* SZn in Pbam, no. 55, partner: Ag(001): r2SCAN+rVV10 adhesion energy per unit area on Ag(001) calculated with r2SCAN+rVV10 0.82 J m⁻², r2SCAN+rVV10 wetting ratio with Ag(001) 0.32, interface energy with Ag(001) (r2SCAN+rVV10) 1.00 J m⁻²
* O12Te3W in P-1, no. 2, partner: Ag(001), face: (1 1 0): r2SCAN+rVV10 adhesion energy per unit area on Ag(001) calculated with r2SCAN+rVV10 2.01 J m⁻², r2SCAN+rVV10 wetting ratio with Ag(001) 0.79, interface energy with Ag(001) (r2SCAN+rVV10) 0.75 J m⁻²
* PbTi3O7 in P21/m: r2SCAN+rVV10 adhesion energy per unit area on Ag(001) calculated with r2SCAN+rVV10 0.79 J m⁻², interface energy with Ag(001) (r2SCAN+rVV10) 1.45 J m⁻², r2SCAN+rVV10 wetting ratio with Ag(001) 0.31
* HfO4Pb in P2/c, no. 13, partner: Ag(001): r2SCAN+rVV10 adhesion energy per unit area on Ag(001) calculated with r2SCAN+rVV10 1.70 J m⁻², r2SCAN+rVV10 wetting ratio with Ag(001) 0.66, interface energy with Ag(001) (r2SCAN+rVV10) 0.81 J m⁻²